hexagonal CaNiCu$_4$ (space group P$\bar{6}$m2, no. 187) by r²SCAN -> flat-surface solar absorptance 34 %, −Re(ε)/Im(ε) at a wavelength of 633 nm 0.41, power reflection coefficient at 633 nm 57 %, light transmittance τ$_v$ of a layer of thickness 10 nm under daylight illumination 29 %, polarised reflectance contrast ΔR at 633 nm 14 points, intermediate-to-maximum principal plasma frequency ratio 0.94
orthorhombic ThSn$_2$ (space group Cmcm, no. 63) by r2SCAN+rVV10 -> flat-surface solar absorptance 41 %, −Re(ε)/Im(ε) at a wavelength of 633 nm 0.03, power reflection coefficient at 633 nm 56 %, light transmittance τ$_v$ of a layer of thickness 10 nm under daylight illumination 23 %, polarised reflectance contrast ΔR at 633 nm 2 points
NiAlSi (space group Pnma) by r²SCAN -> flat-surface solar absorptance 39 %, −Re(ε)/Im(ε) at a wavelength of 633 nm 0.00, power reflection coefficient at 633 nm 52 %, light transmittance τ$_v$ of a layer of thickness 10 nm under daylight illumination 18 %, polarised reflectance contrast ΔR at 633 nm 7 points, red-green coordinate a* minus yellow-blue coordinate b* -3
tetragonal BaPb$_3$Bi$_4$ (space group P4/mmm, no. 123) by r2SCAN+rVV10 -> flat-surface solar absorptance 27 %, −Re(ε)/Im(ε) at a wavelength of 800 nm 0.64
Ni2P (space group Fm-3m) by r²SCAN -> flat-surface solar absorptance 37 %, −Re(ε)/Im(ε) at a wavelength of 633 nm 0.40, power reflection coefficient at 633 nm 50 %, polarised reflectance contrast ΔR at 633 nm 0 points, intermediate-to-maximum principal plasma frequency ratio 1, light transmittance τ$_v$ of a layer of thickness 10 nm under daylight illumination 42 %
CrB-type SrSi (space group Cmcm) by r²SCAN -> flat-surface solar absorptance 64 %, −Re(ε)/Im(ε) at a wavelength of 633 nm 0.00, power reflection coefficient at 633 nm 35 %, light transmittance τ$_v$ of a layer of thickness 10 nm under daylight illumination 33 %
orthorhombic ordered Rb$_{0.5}$K$_{0.5}$Au$_2$ (space group Cmcm, no. 63) by r2SCAN+rVV10 -> flat-surface solar absorptance 48 %, −Re(ε)/Im(ε) at a wavelength of 633 nm 0.77, power reflection coefficient at 633 nm 47 %
Zn7Sb2 (space group R-3m) by r2SCAN+rVV10 -> flat-surface solar absorptance 14 %, −Re(ε)/Im(ε) at a wavelength of 633 nm 1.50, power reflection coefficient at 633 nm 84 %, light transmittance τ$_v$ of a layer of thickness 10 nm under daylight illumination 14 %, polarised reflectance contrast ΔR at 633 nm 1 points, mean imaginary relative permittivity ε″ due to interband transitions in the 800–2500 nm range 82.6